Computed values

According to r²SCAN+rVV10, a freestanding HfO2 membrane with (111) faces and 5 cation layers, derived from the monoclinic P21/c polymorph (surface peroxide formed by adding 1 O to each face of the 49 Å² cell) (remark: not checked against measurements) has an ECN of cation layer 1 from each surface, averaged over the two sides of 6.0, an ECN of cation layer 2 from each surface, averaged over the two sides of 6.7 and an ECN of cation layer 3 from each surface, averaged over the two sides of 6.7. According to r²SCAN+rVV10, a substrate-free ZrO2 film with a thickness of 16 cation layers, cut parallel to the (011) plane of the polar Pca21 crystal (without surface passivation, polar axis along [001], surfaces designated by the film's polarization as cut) (remark: not checked against measurements; the film left that phase as it relaxed, and what it became depends on the search) has a CN_eff (cation layer 1 from the polarization's positive face) of 5.6, a CN_eff (cation layer 2 from the polarization's positive face) of 6.5, a CN_eff (cation layer 3 from the polarization's positive face) of 6.2, a CN_eff (cation layer 4 from the polarization's positive face) of 6.4, a CN_eff (cation layer 5 from the polarization's positive face) of 6.2 and a CN_eff (cation layer 6 from the polarization's positive face) of 6.3.